DFT results

| Formula | Space group | Functional | Result |
|---|---|---|---|
| HfZr$_2$RhAu$_2$Al$_3$ | No. 38 | DFT-r2SCAN | ħω_p (intraband, unscreened) 2.87 eV; minimum unscreened plasma energy over polarizations 2.11 eV; lowest plasmon energy ħω_pl 15.77 eV; solar absorptance at zero transmittance 46 %; luminous transmittance of a 10 nm thick film 26 %; width of the hyperbolic region 0.00 eV |
| La$_4$TcCl$_5$ | No. 12 | DFT-HSE06 | calculated band gap in one spin channel 0.54 eV |
| Mg$_2$Au$_3$In | No. 123 | DFT-r2SCAN | stiffness coefficient c$_{11}$ 95.6 GPa; stiffness coefficient c$_{12}$ 79.1 GPa; stiffness coefficient c$_{13}$ 82.7 GPa; stiffness coefficient c$_{33}$ 100 GPa; stiffness coefficient c$_{44}$ 10.1 GPa; stiffness coefficient c$_{66}$ 31.1 GPa |
| Cs$_2$Mn(SO$_4$)F$_3$ | No. 14 | DFT-HSE06 | calculated minimum direct energy gap 3.68 eV |